First-principles data

According to r2SCAN molecular dynamics, the recoil ejection of HfBr from the surface of (-111) surface of monoclinic HfO2, originally clean, then Br-substituted (O replaced by 2 Br, 0.8 per nm²) (kick along the outward normal to the group HfBr as a whole with ligands that it shared with its neighbours, which has 6 Hf-O and 1 Br-Hf bonds to the surface and whose Hf lies 2.67 Å below the highest atom, 1.31 nm² cell at 0 K, one trajectory after a recoil of 20.61 eV, the departing fragment being the kicked atoms with any ligands that hung on them, less any that have broken away) has a Δz(t = 14.54 fs) of the outgoing fragment of 0.56 Å, a Δz(t = 29.54 fs) of the outgoing fragment of 1.09 Å, a Δz(t = 43.29 fs) of the outgoing fragment of 1.53 Å, a Δz(t = 60.76 fs) of the outgoing fragment of 2.04 Å, a Δz(t = 78.48 fs) of the outgoing fragment of 2.52 Å and a Δz(t = 99.48 fs) of the outgoing fragment of 3.05 Å.